According to r2SCAN-D4//rev-vdW-DF2, solid W(C11H19N2)2(NtBu)Cl2 (C11H19N2 has SMILES CC(C)(C)c1cc(C(C)(C)C)[n-]n1) (molecular crystal, SG P21/c, 4 f.u./primitive cell, hypothetical packing from the Mo analog, disordered structure modeled as ordered) (remark: the same calculation in rev-vdW-DF2 missed its lab check on differences between like compounds) has a static sublimation energy (no vibrations) of 146.7 kJ/mol, a sublimation enthalpy at 298 K (estimated as the static energy minus 2RT) of 141.7 kJ/mol and a D4 dispersion part of the static sublimation energy of 102.7 kJ/mol.

According to PBE0-D4//rev-vdW-DF2, solid C12H24B3N3 (SMILES C1CCN2B(C1)N1CCCCB1N1CCCCB21) (disordered molecular crystal modeled as ordered, space group C2/c, 4 formula units in the primitive cell) (remark: the same calculation in rev-vdW-DF2 missed its lab check on differences between like compounds) has a static sublimation energy (no vibrations) of 103.1 kJ/mol, a sublimation enthalpy at 298 K (estimated as the static energy minus 2RT) of 98.2 kJ/mol and a D4 dispersion part of the static sublimation energy of 125.6 kJ/mol.

At the r2SCAN+rVV10//rev-vdW-DF2 level, the sublimation 2 HgI2(s) → Hg2I4(g) (layered structure, space group P42/nmc, 8 formula units per primitive cell) (remark: the same calculation in rev-vdW-DF2 missed its lab check on differences between like compounds) shows a static sublimation energy (no vibrations) of 148.8 kJ/mol and a sublimation enthalpy at 298 K of 143.7 kJ/mol.

At the r2SCAN-D4//rev-vdW-DF2 level, the sublimation 1/2 Al2(hmds)2(Me)2(NH2)2(s) → AlC7H23N2Si2(g) (molecular crystal, space group P21/c, Z = 2 in the primitive cell, hypothetical structure based on the Ga analogue) (remark: the same calculation in rev-vdW-DF2 missed its lab check on differences between like compounds) shows a static sublimation energy (no vibrations) of 188.7 kJ/mol and a sublimation enthalpy at 298 K of 181.1 kJ/mol.

At the r2SCAN+rVV10//rev-vdW-DF2 level, solid Os(cod)(acac)2 (molecular crystal, space group P21/c, Z = 4 in the primitive cell, hypothetical structure based on the Ru analogue) (remark: the same calculation in rev-vdW-DF2 missed its lab check on differences between like compounds) shows a static sublimation energy (no vibrations) of 136.9 kJ/mol and a sublimation enthalpy at 298 K (estimated as the static energy minus 2RT) of 132.0 kJ/mol.

According to PBE0-D4//rev-vdW-DF2, solid Zr(C7H15N2O)4 (C7H15N2O has SMILES CCN(C)C([O-])=NC(C)C) (molecular crystal, space group P21/c, Z = 4 in the primitive cell, hypothetical structure based on the Hf analogue) (remark: the same calculation in rev-vdW-DF2 missed its lab check on differences between like compounds) has a static sublimation energy (no vibrations) of 145.4 kJ/mol, a sublimation enthalpy at 298 K (estimated as the static energy minus 2RT) of 140.4 kJ/mol and a D4 dispersion part of the static sublimation energy of 168.1 kJ/mol.

At the rev-vdW-DF2 level, solid Co(C12H12) (C12H12 has SMILES c1c[cH-]c(CCc2ccc[cH-]2)c1) (molecular solid crystallizing in P-3c1, primitive cell containing 18 formula units) (remark: this method missed its lab check on differences between like compounds; this functional's sublimation energies depend on the pseudopotentials) shows a static sublimation energy (no vibrations) of 97.2 kJ/mol, a sublimation enthalpy at 298 K (estimated as the static energy minus 2RT) of 92.3 kJ/mol, an energy to separate the crystal into unrelaxed molecules of 98.3 kJ/mol and an energy change of a free molecule on relaxing from its shape in the crystal of -1.0 kJ/mol.

According to PBE0-D4//rev-vdW-DF2, solid Lu(C8H17N2)3 (C8H17N2 has SMILES CC[N-]C(C)=NC(C)(C)C) (molecular crystal, space group P21/c, Z = 4 in the primitive cell, hypothetical structure based on the Gd analogue) (remark: the same calculation in rev-vdW-DF2 missed its lab check on differences between like compounds) has a static sublimation energy (no vibrations) of 118.3 kJ/mol, a sublimation enthalpy at 298 K (estimated as the static energy minus 2RT) of 113.4 kJ/mol and a D4 dispersion part of the static sublimation energy of 150.3 kJ/mol.